DFT results

Q: What does HSE06 ΔSCF on r2SCAN geometries give for the nearest metal to an H on metal at an O vacancy holding one H (charge +1) in amorphous InGaZnO4 of low density (5.53 g/cm³) (remark: not checked against measurements; a learned potential made the glass; without the cell's charged background, about 0.2 eV higher per unit of positive charge; some sites include a lasting rearrangement of the glass)?
A: The Zn 2p XPS binding-energy shift from the element's average in the defect-free film (lowest of 4 sites occupied by Zn) is 0.41 eV and the Zn 2p BE shift vs. the defect-free film's Zn mean (highest of 4 sites occupied by Zn) is 0.83 eV.